Computed values

* ferroelectric orthorhombic HfO$_{2}$, F$_{\mathrm{O}}$–Y$_{\mathrm{Hf}}$ pair, charge -1, spin 1/2, on the O site with 3 Hf at a mean 2.10 Å, about C1 symmetry, nucleus: Hf with 7 O at 2.04 to 2.27 Å, 5.75 Å from the atom with the most spin: HSE06 (remark: this charge is never the stable one; the electron may be partly the host's own) net unpaired spin inside the atomic Voronoi polyhedron 0.004 electrons, atomic d spin population ρ$_{d}$ (PAW sphere) 0.003 electrons
* 4H-SiC, Be$_{\mathrm{Si}}$–Sc$_{\mathrm{Si}}$ pair, 4H polytype, charge 0, spin 1/2, on the quasi-cubic site of Si and the quasi-cubic site of Si, about C1 symmetry, nucleus: Si with 3 C at 1.81 to 1.83 Å, 2.93 Å from the atom with the most spin: HSE06 net unpaired spin inside the atomic Voronoi polyhedron 0.048 electrons, integrated s spin density inside the atomic PAW sphere 0.001 electrons, N$_{p}$↑ − N$_{p}$↓ in the atom's PAW sphere 0.014 electrons, atomic d spin population ρ$_{d}$ (PAW sphere) 0.003 electrons